Calculated properties

Within HSE06, Sn substituting for Ga together with added H near the amorphous SiO2/amorphous InGaZnO4 interface (structural model 2) (at a depth of 6.3 Å in amorphous InGaZnO4 from interface 1) (remark: one site in one model; not checked against measurements) is found to have a dissociation energy for release of a free H atom, EF = E_VBM of a-InGaZnO4 of 5.76 eV, a binding energy with respect to atomic H (positive = exothermic binding) at EF = EV + Eg/2 of amorphous InGaZnO4 of 4.44 eV and a binding energy of H relative to a free H atom (positive if bound), Fermi level at the CBM of amorphous InGaZnO4 of 3.13 eV.
Within HISS, O vacancy with added H near the amorphous Al2O3/amorphous InGaZnO4 interface (at a depth of 0.7 Å in amorphous InGaZnO4 from interface 2) (remark: one site in one model; a lower structure may be missing; the passivant doesn't stay bonded at the defect; an unsure charge correction; not checked against measurements) is found to have a dissociation energy for release of a free H atom, EF = E_VBM of a-InGaZnO4 of 6.24 eV and a binding energy with respect to atomic H (positive = exothermic binding) at EF = EV + Eg/2 of amorphous InGaZnO4 of 4.46 eV.